First-principles data

gaseous CH2CN, name: cyanomethyl radical by binary-encounter-Bethe (BEB) theory on Hartree-Fock orbitals with an ωB97M-V threshold (remark: not checked against measurements) → electron-impact total ionization cross section (TICS) at 100 eV 5.33 Å², electron-impact total ionization cross section (TICS) at 200 eV 4.36 Å², electron-impact total ionization cross section (TICS) at 500 eV 2.61 Å², electron-impact total ionization cross section (TICS) at 1000 eV 1.60 Å²
gaseous ZnCl2(NMe3), name: dichloro(trimethylamine)zinc by binary-encounter-Bethe (BEB) theory on Hartree-Fock orbitals with an ωB97M-V threshold (remark: not checked against measurements) → electron-impact total ionization cross section (TICS) at 100 eV 18.7 Å², electron-impact total ionization cross section (TICS) at 200 eV 15.1 Å², electron-impact total ionization cross section (TICS) at 500 eV 9.12 Å², electron-impact total ionization cross section (TICS) at 1000 eV 5.63 Å²
gaseous CF2ClI, name: chlorodifluoroiodomethane by binary-encounter-Bethe (BEB) theory on Hartree-Fock orbitals with an ωB97M-V threshold (remark: not checked against measurements) → electron-impact total ionization cross section (TICS) at 100 eV 10.4 Å², electron-impact total ionization cross section (TICS) at 200 eV 8.47 Å², electron-impact total ionization cross section (TICS) at 500 eV 5.10 Å², electron-impact total ionization cross section (TICS) at 1000 eV 3.13 Å²
gaseous GaCl2(NH2), name: amidodichlorogallium by binary-encounter-Bethe (BEB) theory on Hartree-Fock orbitals with an ωB97M-V threshold (remark: not checked against measurements) → electron-impact total ionization cross section (TICS) at 100 eV 10.8 Å², electron-impact total ionization cross section (TICS) at 200 eV 8.70 Å², electron-impact total ionization cross section (TICS) at 500 eV 5.28 Å², electron-impact total ionization cross section (TICS) at 1000 eV 3.28 Å²
gaseous Si(OMe)3(OtBu), name: (tert-butoxy)trimethoxysilane by binary-encounter-Bethe (BEB) theory on Hartree-Fock orbitals with an ωB97M-V threshold (remark: not checked against measurements) → electron-impact total ionization cross section (TICS) at 100 eV 26.0 Å², electron-impact total ionization cross section (TICS) at 200 eV 21.5 Å², electron-impact total ionization cross section (TICS) at 500 eV 12.9 Å², electron-impact total ionization cross section (TICS) at 1000 eV 7.92 Å²
gaseous SiMe3(OCH2CF3), name: trimethyl(2,2,2-trifluoroethoxy)silane by binary-encounter-Bethe (BEB) theory on Hartree-Fock orbitals with an ωB97M-V threshold (remark: not checked against measurements) → electron-impact total ionization cross section (TICS) at 100 eV 18.5 Å², electron-impact total ionization cross section (TICS) at 200 eV 15.6 Å², electron-impact total ionization cross section (TICS) at 500 eV 9.58 Å², electron-impact total ionization cross section (TICS) at 1000 eV 5.93 Å²
gaseous BCl3(NCMe), name: (acetonitrile)trichloroboron by binary-encounter-Bethe (BEB) theory on Hartree-Fock orbitals with an ωB97M-V threshold (remark: not checked against measurements) → electron-impact total ionization cross section (TICS) at 100 eV 16.6 Å², electron-impact total ionization cross section (TICS) at 200 eV 13.0 Å², electron-impact total ionization cross section (TICS) at 500 eV 7.53 Å², electron-impact total ionization cross section (TICS) at 1000 eV 4.54 Å²
gaseous ZnCl(OSiH3), name: chloro(siloxo)zinc by binary-encounter-Bethe (BEB) theory on Hartree-Fock orbitals with an ωB97M-V threshold (remark: not checked against measurements) → electron-impact total ionization cross section (TICS) at 100 eV 10.8 Å², electron-impact total ionization cross section (TICS) at 200 eV 8.82 Å², electron-impact total ionization cross section (TICS) at 500 eV 5.45 Å², electron-impact total ionization cross section (TICS) at 1000 eV 3.41 Å²
gaseous SiMe2(OMe)2, name: dimethoxydimethylsilane by binary-encounter-Bethe (BEB) theory on Hartree-Fock orbitals with an ωB97M-V threshold (remark: not checked against measurements) → electron-impact total ionization cross section (TICS) at 100 eV 16.5 Å², electron-impact total ionization cross section (TICS) at 200 eV 13.4 Å², electron-impact total ionization cross section (TICS) at 500 eV 7.99 Å², electron-impact total ionization cross section (TICS) at 1000 eV 4.87 Å²
gaseous GeH3(NCO), name: (isocyanato)germane by binary-encounter-Bethe (BEB) theory on Hartree-Fock orbitals with an ωB97M-V threshold (remark: not checked against measurements) → electron-impact total ionization cross section (TICS) at 100 eV 8.01 Å², electron-impact total ionization cross section (TICS) at 200 eV 6.50 Å², electron-impact total ionization cross section (TICS) at 500 eV 3.88 Å², electron-impact total ionization cross section (TICS) at 1000 eV 2.37 Å²
gaseous WCl5(NH2), name: amidopentachlorotungsten by binary-encounter-Bethe (BEB) theory on Hartree-Fock orbitals with an ωB97M-V threshold (remark: not checked against measurements; Hartree-Fock's electronic state may differ from DFT's) → electron-impact total ionization cross section (TICS) at 100 eV 20.5 Å², electron-impact total ionization cross section (TICS) at 200 eV 16.2 Å², electron-impact total ionization cross section (TICS) at 500 eV 9.41 Å², electron-impact total ionization cross section (TICS) at 1000 eV 5.69 Å²
gaseous Al(GeH3)Cl2, name: dichloro(germyl)aluminium by binary-encounter-Bethe (BEB) theory on Hartree-Fock orbitals with an ωB97M-V threshold (remark: not checked against measurements) → electron-impact total ionization cross section (TICS) at 100 eV 12.4 Å², electron-impact total ionization cross section (TICS) at 200 eV 9.30 Å², electron-impact total ionization cross section (TICS) at 500 eV 5.21 Å², electron-impact total ionization cross section (TICS) at 1000 eV 3.09 Å²
gaseous In(SiCl3)Cl2, name: dichloro(trichlorosilyl)indium by binary-encounter-Bethe (BEB) theory on Hartree-Fock orbitals with an ωB97M-V threshold (remark: not checked against measurements) → electron-impact total ionization cross section (TICS) at 100 eV 19.7 Å², electron-impact total ionization cross section (TICS) at 200 eV 15.6 Å², electron-impact total ionization cross section (TICS) at 500 eV 9.16 Å², electron-impact total ionization cross section (TICS) at 1000 eV 5.56 Å²
gaseous AlBr3(CO), name: tribromo(carbonyl)aluminium by binary-encounter-Bethe (BEB) theory on Hartree-Fock orbitals with an ωB97M-V threshold (remark: not checked against measurements) → electron-impact total ionization cross section (TICS) at 100 eV 15.4 Å², electron-impact total ionization cross section (TICS) at 200 eV 11.8 Å², electron-impact total ionization cross section (TICS) at 500 eV 6.70 Å², electron-impact total ionization cross section (TICS) at 1000 eV 4.01 Å²
gaseous TiF4(py), name: tetrafluoro(pyridine)titanium by binary-encounter-Bethe (BEB) theory on Hartree-Fock orbitals with an ωB97M-V threshold (remark: not checked against measurements; Hartree-Fock's electronic state may differ from DFT's) → electron-impact total ionization cross section (TICS) at 100 eV 16.7 Å², electron-impact total ionization cross section (TICS) at 200 eV 14.6 Å², electron-impact total ionization cross section (TICS) at 500 eV 9.31 Å², electron-impact total ionization cross section (TICS) at 1000 eV 5.84 Å²
gaseous HfCl4(NH3), name: amminetetrachlorohafnium by binary-encounter-Bethe (BEB) theory on Hartree-Fock orbitals with an ωB97M-V threshold (remark: not checked against measurements; Hartree-Fock's electronic state may differ from DFT's) → electron-impact total ionization cross section (TICS) at 100 eV 18.0 Å², electron-impact total ionization cross section (TICS) at 200 eV 14.1 Å², electron-impact total ionization cross section (TICS) at 500 eV 8.18 Å², electron-impact total ionization cross section (TICS) at 1000 eV 4.93 Å²
gaseous TiFCl3, name: trichlorofluorotitanium by binary-encounter-Bethe (BEB) theory on Hartree-Fock orbitals with an ωB97M-V threshold (remark: not checked against measurements; Hartree-Fock's electronic state may differ from DFT's) → electron-impact total ionization cross section (TICS) at 100 eV 11.9 Å², electron-impact total ionization cross section (TICS) at 200 eV 9.69 Å², electron-impact total ionization cross section (TICS) at 500 eV 5.81 Å², electron-impact total ionization cross section (TICS) at 1000 eV 3.56 Å²
gaseous GaF3(SMe2), name: (dimethyl sulfide)trifluorogallium by binary-encounter-Bethe (BEB) theory on Hartree-Fock orbitals with an ωB97M-V threshold (remark: not checked against measurements) → electron-impact total ionization cross section (TICS) at 100 eV 13.1 Å², electron-impact total ionization cross section (TICS) at 200 eV 11.4 Å², electron-impact total ionization cross section (TICS) at 500 eV 7.33 Å², electron-impact total ionization cross section (TICS) at 1000 eV 4.65 Å²
gaseous InCl2(OCH2CF3), name: dichloro(2,2,2-trifluoroethoxo)indium by binary-encounter-Bethe (BEB) theory on Hartree-Fock orbitals with an ωB97M-V threshold (remark: not checked against measurements) → electron-impact total ionization cross section (TICS) at 100 eV 16.7 Å², electron-impact total ionization cross section (TICS) at 200 eV 14.3 Å², electron-impact total ionization cross section (TICS) at 500 eV 9.03 Å², electron-impact total ionization cross section (TICS) at 1000 eV 5.65 Å²
gaseous SnOF, name: fluorooxotin by binary-encounter-Bethe (BEB) theory on Hartree-Fock orbitals with an ωB97M-V threshold (remark: not checked against measurements) → electron-impact total ionization cross section (TICS) at 100 eV 5.51 Å², electron-impact total ionization cross section (TICS) at 200 eV 4.64 Å², electron-impact total ionization cross section (TICS) at 500 eV 2.87 Å², electron-impact total ionization cross section (TICS) at 1000 eV 1.78 Å²
gaseous C4H2, name: butadiyne by binary-encounter-Bethe (BEB) theory on Hartree-Fock orbitals with an ωB97M-V threshold (remark: not checked against measurements) → electron-impact total ionization cross section (TICS) at 100 eV 7.65 Å², electron-impact total ionization cross section (TICS) at 200 eV 6.02 Å², electron-impact total ionization cross section (TICS) at 500 eV 3.51 Å², electron-impact total ionization cross section (TICS) at 1000 eV 2.13 Å²
gaseous [LiCl]2, name: lithium chloride dimer by binary-encounter-Bethe (BEB) theory on Hartree-Fock orbitals with an ωB97M-V threshold (remark: not checked against measurements) → electron-impact total ionization cross section (TICS) at 100 eV 9.26 Å², electron-impact total ionization cross section (TICS) at 200 eV 6.97 Å², electron-impact total ionization cross section (TICS) at 500 eV 3.93 Å², electron-impact total ionization cross section (TICS) at 1000 eV 2.35 Å²
gaseous As(O)H, name: hydridooxoarsenic by binary-encounter-Bethe (BEB) theory on Hartree-Fock orbitals with an ωB97M-V threshold (remark: not checked against measurements) → electron-impact total ionization cross section (TICS) at 100 eV 5.19 Å², electron-impact total ionization cross section (TICS) at 200 eV 4.14 Å², electron-impact total ionization cross section (TICS) at 500 eV 2.43 Å², electron-impact total ionization cross section (TICS) at 1000 eV 1.47 Å²
gaseous HfCl(OMe)3, name: chlorotrimethoxohafnium by binary-encounter-Bethe (BEB) theory on Hartree-Fock orbitals with an ωB97M-V threshold (remark: not checked against measurements; Hartree-Fock's electronic state may differ from DFT's) → electron-impact total ionization cross section (TICS) at 100 eV 19.4 Å², electron-impact total ionization cross section (TICS) at 200 eV 15.9 Å², electron-impact total ionization cross section (TICS) at 500 eV 9.57 Å², electron-impact total ionization cross section (TICS) at 1000 eV 5.86 Å²
gaseous BMe2F, name: fluorodimethylborane by binary-encounter-Bethe (BEB) theory on Hartree-Fock orbitals with an ωB97M-V threshold (remark: not checked against measurements) → electron-impact total ionization cross section (TICS) at 100 eV 8.14 Å², electron-impact total ionization cross section (TICS) at 200 eV 6.70 Å², electron-impact total ionization cross section (TICS) at 500 eV 4.05 Å², electron-impact total ionization cross section (TICS) at 1000 eV 2.49 Å²
gaseous CoClBr2, name: dibromochlorocobalt by binary-encounter-Bethe (BEB) theory on Hartree-Fock orbitals with an ωB97M-V threshold (remark: not checked against measurements; Hartree-Fock's electronic state may differ from DFT's) → electron-impact total ionization cross section (TICS) at 100 eV 12.2 Å², electron-impact total ionization cross section (TICS) at 200 eV 9.61 Å², electron-impact total ionization cross section (TICS) at 500 eV 5.67 Å², electron-impact total ionization cross section (TICS) at 1000 eV 3.46 Å²
gaseous IrF2(OH), name: difluoro(hydroxo)iridium by binary-encounter-Bethe (BEB) theory on Hartree-Fock orbitals with an ωB97M-V threshold (remark: not checked against measurements; Hartree-Fock's electronic state may differ from DFT's) → electron-impact total ionization cross section (TICS) at 100 eV 8.12 Å², electron-impact total ionization cross section (TICS) at 200 eV 7.28 Å², electron-impact total ionization cross section (TICS) at 500 eV 4.73 Å², electron-impact total ionization cross section (TICS) at 1000 eV 2.99 Å²
gaseous NbO2Cl, name: chlorodioxoniobium by binary-encounter-Bethe (BEB) theory on Hartree-Fock orbitals with an ωB97M-V threshold (remark: not checked against measurements; Hartree-Fock's electronic state may differ from DFT's) → electron-impact total ionization cross section (TICS) at 100 eV 9.64 Å², electron-impact total ionization cross section (TICS) at 200 eV 8.02 Å², electron-impact total ionization cross section (TICS) at 500 eV 4.89 Å², electron-impact total ionization cross section (TICS) at 1000 eV 3.01 Å²
gaseous B(SiH3)Cl2, name: dichloro(silyl)borane by binary-encounter-Bethe (BEB) theory on Hartree-Fock orbitals with an ωB97M-V threshold (remark: not checked against measurements) → electron-impact total ionization cross section (TICS) at 100 eV 11.3 Å², electron-impact total ionization cross section (TICS) at 200 eV 8.65 Å², electron-impact total ionization cross section (TICS) at 500 eV 4.91 Å², electron-impact total ionization cross section (TICS) at 1000 eV 2.93 Å²
gaseous WF5(NHMe), name: pentafluoro(methylamido)tungsten by binary-encounter-Bethe (BEB) theory on Hartree-Fock orbitals with an ωB97M-V threshold (remark: not checked against measurements; Hartree-Fock's electronic state may differ from DFT's) → electron-impact total ionization cross section (TICS) at 100 eV 12.1 Å², electron-impact total ionization cross section (TICS) at 200 eV 11.1 Å², electron-impact total ionization cross section (TICS) at 500 eV 7.28 Å², electron-impact total ionization cross section (TICS) at 1000 eV 4.62 Å²
gaseous RuHCl2, name: dichlorohydridoruthenium by binary-encounter-Bethe (BEB) theory on Hartree-Fock orbitals with an ωB97M-V threshold (remark: not checked against measurements; Hartree-Fock's electronic state may differ from DFT's) → electron-impact total ionization cross section (TICS) at 100 eV 10.8 Å², electron-impact total ionization cross section (TICS) at 200 eV 8.58 Å², electron-impact total ionization cross section (TICS) at 500 eV 5.06 Å², electron-impact total ionization cross section (TICS) at 1000 eV 3.07 Å²
gaseous CH2FCH=CH2, name: 3-fluoropropene by binary-encounter-Bethe (BEB) theory on Hartree-Fock orbitals with an ωB97M-V threshold (remark: not checked against measurements) → electron-impact total ionization cross section (TICS) at 100 eV 7.74 Å², electron-impact total ionization cross section (TICS) at 200 eV 6.45 Å², electron-impact total ionization cross section (TICS) at 500 eV 3.93 Å², electron-impact total ionization cross section (TICS) at 1000 eV 2.42 Å²